Calculated properties

Crystal  Method  Remark  Result
Pt3Sn (111) on top of Mo-terminated SrMoO3 (001)  r2SCAN+rVV10  -  metal–substrate distance 2.44 Å
R-3m Sb2Te2Se(0001) on P-3m1 BaMg2P2(0001)  r2SCAN+rVV10  -  work of separation 0.49 J m⁻²; shortest nearest-neighbor distance across the interface 2.95 Å; interface dipole potential 0.55 eV
CrSBr (001) with a K2SO4 (010) overlayer  r2SCAN+rVV10 with HSE06 band edges  -  valence band offset ΔE_v (positive if lower in the substrate) -0.62 eV; conduction band offset ΔE_c (positive if lower in the substrate) 5.23 eV
HfGa2/6H-SiC (000-1) contact  r2SCAN meta-GGA  -  areal energy density of the interface 1.87 J m⁻²
La2Si2O7 (011) with a Ca3Ti2O7 (100) overlayer  r2SCAN+rVV10 with HSE06 band edges  -  valence band offset ΔE_v (positive if lower in the substrate) 0.55 eV; conduction band offset ΔE_c (positive if lower in the substrate) -2.37 eV
TiAl3 on CdSe(0001)  r2SCAN meta-GGA  -  areal energy density of the interface 0.62 J m⁻²
Ti (10-11) on top of tetragonal PbTiO3 (100)  r2SCAN+rVV10  -  shortest nearest-neighbor distance across the interface 1.96 Å; interface dipole potential 0.48 eV
Os (10-10) on top of Ba2SnO4 (001)  r2SCAN+rVV10  this method failed a lab check: work of separation  work of separation 1.52 J m⁻²
P63mc InN(0001)A on P63/mmc GaS(0001)  r2SCAN+rVV10 with HSE06 band edges  -  valence band offset ΔE_v (positive if lower in the substrate) -0.26 eV; conduction band offset ΔE_c (positive if lower in the substrate) -1.85 eV
Pb/InAs (110) contact  r2SCAN meta-GGA  -  areal energy density of the interface 0.50 J m⁻²
Hf2Si on Ga2AsP(001)  r2SCAN with HSE06 band edges  this method failed its lab check  n-type Schottky barrier 1.02 eV; p-type Schottky barrier 0.79 eV
trigonal La2O3 (0001) on top of CaZn2P2 (0001)  r2SCAN+rVV10  -  work of separation 1.57 J m⁻²; shortest nearest-neighbor distance across the interface 2.04 Å; interface dipole potential -1.75 eV